Simulation summary

Compound	System	Method	Remark	Result
(001) face of bare monoclinic ZrO<sub>2</sub>	ordered monolayer of the phosphonic acid C8H19O3P (R-PO(OH)2 → RPO3H* + H*, R = octyl, H* on a surface anion), 2.48 molecules per nm², 2 per cell	rev-vdW-DF2	protons moved, so the layer isn't quite the equation's product; includes a rearrangement of the surface	number of gauche bonds in the tails 0 per cell; mean number of bonds to the surface 4 per molecule; mean bond length from the molecule's O to the surface's Zr 2.27 Å
clean Ta(110)	ordered monolayer of the thiol C12H23F3S (R-SH → RS* + ½ H2, R = 12,12,12-trifluorododecyl), 3.72 molecules per nm², 2 per cell	rev-vdW-DF2	-	number of gauche bonds in the tails 0 per cell; mean number of bonds to the surface 4 per molecule; mean bond length from the molecule's S to the surface's Ta 2.59 Å
clean Rh(111)	ordered monolayer of the sulfonic acid C18H38O3S (R-SO3H → RSO3* + ½ H2, R = octadecyl), 4.02 molecules per nm², 1 per cell	rev-vdW-DF2	-	number of gauche bonds in the tails 0 per cell; mean number of bonds to the surface 3 per molecule; mean bond length from the molecule's O to the surface's Rh 2.22 Å
clean MgO(100) surface	ordered monolayer of the thiol C18H38S (R-SH → RS* + H*, R = octadecyl, H* on a surface anion), 4.55 molecules per nm², 2 per cell	rev-vdW-DF2	protons moved, so the layer isn't quite the equation's product	number of gauche bonds in the tails 0 per cell; mean number of bonds to the surface 1.5 per molecule; mean bond length from the molecule's S to the surface's Mg 2.77 Å
bare Au(111)	ordered monolayer of the amine C4H11N (R-NH2 → RNH2*, R = butyl), 5.49 molecules per nm², 2 per cell	rev-vdW-DF2	without the herringbone reconstruction; not every molecule is bonded to the surface	number of gauche bonds in the tails 0 per cell; mean number of bonds to the surface 0.5 per molecule; bond length from the molecule's N to the surface's Au 2.38 Å
hydroxylated rutile SnO2(110), with 4.7 terminal OH and 4.7 bridging OH per nm²	ordered monolayer of the silanetriol C18H40O3Si (O-H* + R-Si(OH)3 → O-Si(OH)2R* + H2O, R = octadecyl), 3.11 molecules per nm², 2 per cell	rev-vdW-DF2	sensitive to the slab's thickness; the silanes aren't cross-linked	number of gauche bonds in the tails 0 per cell; mean number of bonds to the surface 1 per molecule; mean bond length from the molecule's Si to the surface's O 1.69 Å
bare Ag(111)	ordered monolayer of the amine C18H39N (R-NH2 → RNH2*, R = octadecyl), 5.56 molecules per nm², 2 per cell	rev-vdW-DF2	not every molecule is bonded to the surface	number of gauche bonds in the tails 0 per cell; mean number of bonds to the surface 0.5 per molecule; bond length from the molecule's N to the surface's Ag 2.46 Å
clean RuAl(110) surface	ordered monolayer of the thiol C6H5F9S (R-SH → RS* + ½ H2, R = 1H,1H,2H,2H-perfluorohexyl), 2.28 molecules per nm², 2 per cell	rev-vdW-DF2	r2SCAN+rVV10's magnetism here may be an artefact	number of gauche bonds in the tails 0 per cell; mean number of bonds to the surface 2 per molecule; mean bond length from the molecule's S to the surface's Ru 2.33 Å
clean Ti(0001)	ordered monolayer of the phosphonic acid C8H19O3P (R-PO(OH)2 → RPO3H* + ½ H2, R = octyl), 4.49 molecules per nm², 1 per cell	rev-vdW-DF2	r2SCAN+rVV10's magnetism here may be an artefact; without spin, though the layer may be magnetic	number of gauche bonds in the tails 0 per cell; mean number of bonds to the surface 4 per molecule; mean bond length from the molecule's O to the surface's Ti 2.18 Å
bare ZrN(100)	ordered monolayer of the thiol C8H18S (R-SH → RS* + ½ H2, R = octyl), 4.77 molecules per nm², 1 per cell	rev-vdW-DF2	-	number of gauche bonds in the tails 0 per cell; mean number of bonds to the surface 2 per molecule; mean bond length from the molecule's S to the surface's Zr 2.73 Å
bare Al(111)	ordered monolayer of the amine C10H6F17N (R-NH2 → RNH2*, R = 1H,1H,2H,2H-perfluorodecyl), 3.63 molecules per nm², 1 per cell	rev-vdW-DF2	-	number of gauche bonds in the tails 0 per cell; mean number of bonds to the surface 1 per molecule; bond length from the molecule's N to the surface's Al 2.14 Å
clean Ir(111)	ordered monolayer of the alcohol C4H10O (R-OH → RO* + ½ H2, R = butyl), 5.24 molecules per nm², 1 per cell	rev-vdW-DF2	-	number of gauche bonds in the tails 0 per cell; mean number of bonds to the surface 1 per molecule; bond length from the molecule's O to the surface's Ir 2.01 Å
bare CoSi2(111), ending in a Si-Co-Si trilayer	ordered monolayer of the amine C8H19N (R-NH2 → RNH2*, R = octyl), 4.1 molecules per nm², 2 per cell	rev-vdW-DF2	not every molecule is bonded to the surface	number of gauche bonds in the tails 0 per cell; mean number of bonds to the surface 0.5 per molecule; bond length from the molecule's N to the surface's Si 1.95 Å
bare α-Al2O3(1-102)	ordered monolayer of the phosphonic acid C10H6F17O3P (R-PO(OH)2 → RPO3H* + H*, R = 1H,1H,2H,2H-perfluorodecyl, H* on a surface anion), 2.05 molecules per nm², 1 per cell	rev-vdW-DF2	-	number of gauche bonds in the tails 0 per cell; mean number of bonds to the surface 2 per molecule; mean bond length from the molecule's O to the surface's Al 1.83 Å
clean NiAl(110) surface	ordered monolayer of the carboxylic acid C19H38O2 (R-COOH → RCOO* + ½ H2, R = octadecyl), 4.33 molecules per nm², 1 per cell	rev-vdW-DF2	-	number of gauche bonds in the tails 0 per cell; mean number of bonds to the surface 2 per molecule; mean bond length from the molecule's O to the surface's Al 1.90 Å
clean hexagonal La<sub>2</sub>O<sub>3</sub>(0001) slab	ordered monolayer of the amine C10H6F17N (R-NH2 → RNH2*, R = 1H,1H,2H,2H-perfluorodecyl), 3.74 molecules per nm², 2 per cell	rev-vdW-DF2	-	number of gauche bonds in the tails 0 per cell; mean number of bonds to the surface 1 per molecule; mean bond length from the molecule's N to the surface's La 2.75 Å